Computed values

SiAsH6F (R3m, no. 160) was studied in HSE06+BSE, where its binding energy of the lowest direct exciton equals 1.112 eV, its energy of the lowest bright exciton equals 5.015 eV and its refractive index at 589 nm with excitons equals 1.773.
Within r2SCAN0, NaGaCr2O8 (C2/m, no. 12) (+1.2% (100) biaxial strain) is found to have a computed band gap of 4.51 eV.
Within PET-OMAD-S (machine-learned potential), Sn2Si2CGe3 (Cmm2) is found to have a volume of 21.1 Å³ per atom.
CoP2O6 (P-31m, no. 162) was studied in DFT (PBEsol) (remark: not the ground state), where its shear modulus (Hill average) equals 111.5 GPa, its Young's modulus (Hill average) equals 282.7 GPa, its elastic constant C11 equals 498.4 GPa, its elastic constant C12 equals 185.0 GPa, its elastic constant C13 equals 81.31 GPa and its elastic constant C33 equals 263.3 GPa.